formula, symmetry, functional, remark, net moment [μB/atom], experimental value
CrFe4, C2/m, DFT-PBE, doubtful, 1.63, -
L12 PtNi3, Pm-3m, DFT-PBEsol, -, 0.59, "saturation moment per atom 0.38 μB (Cu3Au type (L1_2), ordered, annealed, ordered; extrapolated to 0 K)"